[DFT-r2SCAN] NiVAs in Pnma: longest distance from As to its first shell of neighbours = 2.637 Å
[DFT-HSE06] Fe3As2O8 in P-1, ε_biax = +2% in the (001) plane: longest distance from As to its first shell of neighbours = 1.708 Å, strain normal to the (001) plane = -1.689 %
[DFT-HSE06] Sr2AuAsO6 in C2/m, -1.5% biaxial strain in the (010) plane: longest distance from As to its first shell of neighbours = 1.894 Å, strain normal to the (010) plane = 1.212 %
[DFT-PBEsol] Ga3Al5P4As4 in P1, under uniaxial strain of -3% in the [100] direction: longest distance from As to its first shell of neighbours = 2.744 Å, mean transverse strain = 1.304 %